Task: estimate the PBEsol with the coupling to phonons result for Ac₂MgTl [Fm-3m, No. 225].
Answer: Sommerfeld coefficient γ 14.31 mJ/(mol K²)